GGA-PBEsol run on lone O ad-atom on Ag(110) (remark: the same calculation in r2SCAN+rVV10 missed its lab check on barriers) finished: hopping diffusion barrier in the easiest direction = 0.093 eV, hopping diffusion barrier in the second easiest direction = 0.457 eV
LAK on r2SCAN geometries run on non-crystalline Ga-Zn oxide of metal composition Ga:Zn = 5:1, O atom (bonded to 2 Ga and 1 Zn; to 3 Ga and 1 Zn without the defect; 3.80 Å from the defect) at an O vacancy holding two H (charge 0; as two H on metals; the missing O was bonded to 3 Ga; nearest metals Ga at 1.9 Å, Ga at 2.1 Å, Ga at 2.6 Å, Ga at 3.0 Å and Ga at 3.4 Å) (remark: such values missed their lab check; a learned potential made the glass) finished: quadrupole coupling C_Q of ¹⁷O = -2.69 MHz
HSE06-D3//r2SCAN+rVV10 run on F2 on the chlorinated rutile TiO2(110) surface carrying 2.6 terminal and 2.6 bridging Cl atoms per nm², molecular adsorption, coverage 0.87 nm⁻² (remark: not checked against measurements; depends on the slab's thickness; at best metastable, as a reacted form is lower in r2SCAN+rVV10) finished: adsorption energy (negative if bound) = -0.06 eV
a collision-limit estimate on CCSD(T)//PBE0-D3(BJ) run on the gas-phase reaction LaCp2(tBu) → LaCp2 + tBu (remark: not checked against measurements; a large T1 diagnostic) finished: log10 of an upper bound on the high-pressure rate constant in s⁻¹ (200 °C) = -5.4, log10 of an upper bound on the high-pressure rate constant in s⁻¹ (300 °C) = -0.7, log10 of an upper bound on the high-pressure rate constant in s⁻¹ (400 °C) = 2.5
RPBE ΔSCF on r2SCAN+rVV10 geometries run on Co(0001) (clean surface), C atom (in C2H6Al; bonded to 3 H and Al; one of 2 alike) of the adsorbed product of the step AlMe3 → AlMe2* + Me*, surface coverage 1.19 nm⁻² (remark: not checked against measurements; the product may have lower forms) finished: core-level C 1s binding-energy shift (relative to C bonded to 3 H and Al in gaseous AlMe3, after adding the adsorbate-free surface's work function) = -1.56 eV
HSE run on hafnon (HfSiO4), defect pair of antisite Si on the Hf sublattice and an O vacancy (Si_{Hf}–V_{O}), energetically preferred configuration in each charge state (remark: it may have changed its form; not checked against measurements) finished: change in formation energy at +2% biaxial strain in the (001) plane (charge +2, Fermi level at the valence band top) = 378 meV
r2SCAN on HSE06 geometries run on bixbyite In2O3 (Ia-3, cubic), defect pair of a N-on-O substitution and a Zn-on-In substitution (N_{O}–Zn_{In}), charge +1, spin 1/2, on the In site with 6 O at a mean 2.19 Å, about C1 symmetry, nucleus: In with 5 O at 2.12 to 2.24 Å and 1 N at 2.29 Å, 2.29 Å from the atom with the most spin finished: net spin on the atom (in its Voronoi cell) = -0.003 electrons
optB88-vdW//rev-vdW-DF2 run on the reaction Si3H8* → SiH3SiHSiH3* + H* on Si-terminated IrSi(011) (axes b < a < c) precovered with 2.5 CH2CHCH2 per nm², 1.57 nm² cell (remark: the same calculation in rev-vdW-DF2 missed its lab check on clean surfaces' barriers; the layer rearranges into a higher form than its reference, and a lower one may exist; an adsorbate has partly split) finished: reverse activation barrier from the separately adsorbed products = 2.25 eV
rev-vdW-DF2 run on SiH4 adsorbed on Si-terminated CoSi2(111) precovered with 3.4 ethylcyclopentadienyl (EtCp) per nm², 1.49 nm² surface supercell (remark: the layer has a lower arrangement that the search missed) finished: Si-H bond length within the adsorbate = 1.49 Å
PBEsol + Landauer transport run on Ru at the Σ7 (111) twist grain boundary in fcc Cu, substituting for Cu, 2.58 solute atoms per nm² (remark: the same calculation in r2SCAN missed its lab check on pure metals' clean boundaries; the solute hardly binds there; the solute's site lies off the boundary plane; the solute changed the boundary's structure; may not be converged) finished: specific resistance added to the clean boundary's = 0.45 fΩ m², specific resistance = 0.556 fΩ m², mean electron reflection probability = 38.3 %, Landauer conductance per area = 0.6878 ×10¹⁵ S/m²
PBEsol on rescaled r2SCAN geometries run on AuAl2 (Fm-3m, cubic), freestanding 1.49-nm-diameter nanowire oriented along the [110] direction, 41 atoms per unit cell, composition Al27Au14 (remark: this method missed its lab check on elements' work functions; partly reconstructed from the ideal cut) finished: work function = 4.26 eV
r2SCAN+rVV10 run on β-Si3N4(0001) functionalized with NH2 at 6.0/nm² and NH at 6.0/nm², band of the N-H stretch of weakly hydrogen-bonded NH bonded to two Si (the lower in wavenumber of 2 such; one mode per cell) at the reacting site before the step N-HfCl3* + NH3 → N-HfCl2(NH2)* + HCl (earlier: HfCl4 binds at N-H and loses Cl as HCl), 1.5 nm² supercell (remark: not checked against measurements) finished: infrared intensity (per cell, field normal to the surface) = 12 km/mol
r²SCAN run on ferroelectric LiNbO3 (R3c), Rh on Li's site (remark: the spin is unsure) finished: unpaired electrons (charge +5) = 3, unpaired electrons (charge +4) = 2, unpaired electrons (charge +3) = 1, unpaired electrons (charge +2) = 0.0, unpaired electrons (charge 0) = 2, unpaired electrons (charge -2) = 0.0
PBEsol ΔSCF on r2SCAN+rVV10 geometries run on clean (001)-oriented C54 TiSi2 surface, Br atom (bonded to Ti, and to Ti of the surface; Br-Ti 2.52 Å, Br-surface Ti 2.58 Å; one of 2 alike) of intact adsorbed TiBr4, surface coverage 0.64 nm⁻² (remark: its lab check passed, but had no case like this; the thin slab distorts; the surface is metastable, as it has a lower form; partly dissociated, with a bond stretched by over 18%) finished: core-level Br 3d5/2 binding energy (from the Fermi level, calibrated to one measured line) = 69.49 eV
RPBE at r2SCAN's lattice run on rutile SnO2 (P4_2/mnm, tetragonal), defect pair of a F-on-O substitution and a N-on-O substitution (F_{O}–N_{O}), charge 0, C2v symmetry, local vibrational mode: the 2nd highest of 3 (remark: its lab check passed, but had no case like this; may lie within the host's longitudinal optical band) finished: harmonic wavenumber = 779 cm-1
optB86b-vdW on r2SCAN geometries run on Ni2Al3 (P-3m1, trigonal), vacancy-assisted Ta migration, occupying the Ni lattice site, associated with a missing Ni atom (remark: the same calculation in r2SCAN missed its lab check; may not be converged with the cell's size; an upper bound) finished: activation energy of diffusion at a fixed vacancy concentration = 0.87 eV
rev-vdW-DF2 run on O-covered Mo(110) (2×1, 0.5 ML, threefold hollows), band of the antisymmetric Mo-O stretch of O bonded to three Mo and Si (the lower in wavenumber of 2 such; one mode per cell) at the reacting site after the step SiMe3(NMe2) → SiMe3* + NMe2*, 1.1 nm² supercell (remark: the product may have lower forms) finished: mean length of the stretching bonds = 2.244 Å
rev-vdW-DF2 run on adsorbed NH2NH on Ru(0001) with preadsorbed CH2CHCHCH2 at 2.0 per nm², 1.02 nm² surface supercell (remark: this method missed its lab check on clean surfaces) finished: formation energy (against NH3(g) and H2(g)) = 0.47 eV, change in adsorption energy from the clean surface (positive if weaker) = 0.43 eV
r²SCAN run on amorphous In-Ga-Zn oxide (In:Ga:Zn = 4:1:1), O atom (bonded to 2 In, 1 Ga and 1 Zn; 3.92 Å from the defect) at interstitial H (charge +1; as a hydroxyl; nearest metals Ga at 2.7 Å, In at 2.7 Å, In at 2.8 Å, In at 2.9 Å and In at 3.0 Å) (remark: not checked against measurements; a learned potential made the glass; includes a lasting rearrangement of the glass; without the cell's charged background, about 0.2 eV higher per unit of positive charge; with the core hole its sign may differ) finished: initial-state O 1s binding-energy shift (relative to its element's mean in the defect-free film) = 0.32 eV, initial-state O 1s binding-energy shift (relative to the same atom without the defect) = 0.10 eV
HSE06 ΔSCF on r2SCAN+rVV10 geometries run on a-HfO2 with F coverage of 6.7 nm⁻², surface Hf atom (bonded to 5 O and F, and to O of the adsorbate; 3.9 Å below the adsorbate-free surface's top heavy atom; one of 2 alike) beside adsorbed atomic O, surface coverage 0.84 nm⁻² (remark: its lab check passed, but had no case like this; one small patch, and a learned potential made the glass; the surface is metastable, as it has a lower form; its calibration, in a metal, may not carry over; a bond of the surface opens; less sure for a transition metal in a compound) finished: core-level Hf 4f7/2 binding energy (from the vacuum level of the adsorbate-free surface, calibrated to one measured line) = 22.40 eV
rev-vdW-DF2 run on Al/Ru-terminated RuAl(110) with one Ru atom in the outermost plane replaced by Mo finished: height of Mo above the clean surface's top atoms = -0.29 Å, displacement of Mo from the lattice site = 0.27 Å, distance from Mo to the nearest Ru = 2.51 Å, distance from Mo to the nearest Al = 2.61 Å, Bader charge of Mo = -0.06 e, largest displacement of a host atom = 0.29 Å
r2SCAN+rVV10 run on α-cristobalite SiO2(101) surface with 4.9 single silanol groups per nm², band of the skeletal bend at C bonded to three C and Hf (mixed with the skeletal bend at CH bonded to two C and Hf; 2 modes per cell) at the reacting site after the step O-H* + Hf(MeCp)2Me(OMe) → O-Hf(MeCp)2Me* + MeOH, 1.6 nm² supercell (remark: the product may have lower forms) finished: share of the named motion in the band = 55 %
r2SCAN molecular dynamics run on WS2, S primary knock-on atom (PKA), 2H stacking, CN = 3 (W), 150-atom cell, 0 K, cell parameters from r2SCAN+rVV10, launched in the [-1 0.04 0.96 0.42] direction, 4° off the nearest bond, miss distance 0.2 Å from the W atom 2.4 Å in front (remark: not checked against measurements) finished: energy stored in the relaxed damage (after a recoil of 17.2 eV) = 6.59 eV
r2SCAN-D4//ωB97X-D3(BJ) (ωB97X-V for some structures) run on product complex (PC) for the ligand exchange WO(CH3)2F2(g) + Al(CH3)3(g) → WO(CH3)3F(g) + Al(CH3)2F(g), singlet spin state (remark: not checked against measurements) finished: enthalpy at 298 K relative to the separated reactants = -169.5 kJ/mol